## Zn$_3$CuAg$_2$ [Cmmm]
DFT-PBEsol results
remark: without LO-TO splitting
highest-frequency Γ mode without LO–TO splitting: 201 cm^-1